First-principles data

According to r2SCAN, a Zn atom (bonded to 3 O at 1.83 to 2.06 Å) in amorphous Ga-Zn oxide (Ga:Zn = 1:5) (defect-free, quenched sample 1) (remark: such values missed their lab check; a learned potential made the glass; the sign means little, as η is near 1) has a ⁶⁷Zn quadrupolar coupling constant C_Q of 45.0 MHz and an electric-field-gradient (EFG) asymmetry η of 0.91. According to r2SCAN+rVV10//rev-vdW-DF2, CH3N(CH)CH2* → CH3NCH2* + CH* on Al-terminated RuAl(100) (remark: not checked against measurements) has a reaction energy with each species adsorbed separately of 0.53 eV. At the r2SCAN level, wurtzite GaN alloyed with Mg and Ta at 8.33% and 4.17% of the cation sites, respectively (stress-free, one quasi-random Ga42Mg4Ta2N48 cell) (remark: not checked against measurements) shows a piezoelectrically stiffened longitudinal sound velocity along the c axis of 7.70 km s⁻¹. At the PBEsol level, La-doped rutile TiO2 with 2 La replacing Ti and 2 interstitial H per 8 formula units (lowest arrangement found, stress-free, space group P1, the ideal rutile cell's axes a ≤ b) (remark: the same calculation in r2SCAN+rVV10 missed its lab check; the rutile cell is probably only metastable; the rutile cell is partly reconstructed; functionals disagree on whether it's polar; the cell is polar, so this may be a frozen ferroelectric's response; undoped rutile TiO2 comes out much too soft) shows a soft-mode wavenumber along a of 143 cm^-1, a soft TO mode frequency for E ∥ b of 133 cm^-1, a soft-mode frequency ω_s in the c direction of 231 cm^-1, a soft-mode fraction of the ionic dielectric constant along a of 0.12, a Δε_soft/ε_ion along b of 0.10 and a soft-mode share of the c-axis lattice permittivity of 0.11.